Calculations on Co migration by the vacancy mechanism in TaC [Fm-3m] (on C's site, paired with a vacancy of C, rich limits set by the pure elements or spontaneous vacancies, ignoring other compounds) with r²SCAN (remark: this method missed its lab check; diffusion in real samples may be far faster) yield a Ta-rich activation energy for diffusion via equilibrium vacancies of 2.51 eV and a C-rich activation energy for diffusion via equilibrium vacancies of 3.14 eV.
Calculations on Ti migration by the vacancy mechanism in TiSi2 [Fddd] (self-diffusion, axes a < b < c, rich limits set by the pure elements or spontaneous vacancies, ignoring other compounds) with optB86b-vdW on r2SCAN geometries (remark: the same calculation in r2SCAN missed its lab check; an upper bound; diffusion in real samples may be far faster) yield a Ti-rich activation energy for diffusion via equilibrium vacancies of 7.65 eV and a Si-rich activation energy for diffusion via equilibrium vacancies of 6.00 eV.
With optB86b-vdW on r2SCAN geometries, we obtain for Li migration by the vacancy mechanism in TiAl3 [I4/mmm] (on Al's site, paired with a vacancy of Al, rich limits set by the pure elements or spontaneous vacancies, ignoring other compounds) (remark: the same calculation in r2SCAN missed its lab check; an upper bound; diffusion in real samples may be far faster) a Ti-rich activation energy for diffusion via equilibrium vacancies of 2.66 eV and an Al-rich activation energy for diffusion via equilibrium vacancies of 3.20 eV.
With PBEsol on r2SCAN geometries, we obtain for Hf vacancy hopping in cubic HfN [Fm-3m, #225] (self-diffusion, X-rich limits taken at the pure elements or where vacancies form spontaneously, without other compounds of the system) (remark: the same calculation in r2SCAN missed its lab check; diffusion in real samples may be far faster) a Hf-rich activation energy for diffusion via equilibrium vacancies of 6.80 eV and a N-rich activation energy for diffusion via equilibrium vacancies of 4.90 eV.